First-principles data

crystal	symmetry	case	theory	density of states within about 0.4 eV of the Fermi level [states/eV per atom]
Ga2Al2N3As	No. 1	substitutional germanium on the arsenic site (next to 1 Al and 3 Ga), 1 in 4	r2SCAN meta-GGA	0.043
WGe2	I4/mmm	-	GAM	0.250